Computed values

Compound & Space group & Case & Method & Au Mössbauer ΔE$_{Q}$ [mm/s] & V$_{zz}$(Au) [×10²¹ V/m²] & Gold electric field gradient (EFG) asymmetry parameter \\
\hline
Fe$_{4}$Au & No. 87 & 197Au Mössbauer spectrum & r²SCAN & 1.76 & 16.6 & 0.00 \\
CaAu$_{4}$Al$_{2}$ & No. 139 & 197Au Mössbauer spectrum & r²SCAN & 1.74 & 16.2 & 0.32 \\